Calculated properties

r2SCAN molecular dynamics predicts that the recoil ejection of Cl from the surface of TiN(100), initially bare, with N swapped for 3 Cl at 2.8 nm⁻² (PKA: Cl with 3 Cl–Ti bonds to the surface, depth from topmost atom: 1.02 Å, E_PKA = 5.088 eV, direction: outward normal, cell: 0.71 nm², temperature: 0 K, one trajectory) (remark: the fragment may still share charge with the slab where its flight was stopped) has an atomic-sphere magnetic moment of the Cl at t = 9.98 fs of 0.00 μ_B, an atomic-sphere magnetic moment of the Cl at t = 21.4 fs of 0.00 μ_B, an atomic-sphere magnetic moment of the Cl at t = 34.53 fs of 0.00 μ_B, an atomic-sphere magnetic moment of the Cl at t = 47.16 fs of 0.00 μ_B, an atomic-sphere magnetic moment of the Cl at t = 63.93 fs of 0.00 μ_B and an atomic-sphere magnetic moment of the Cl at t = 83.58 fs of 0.00 μ_B.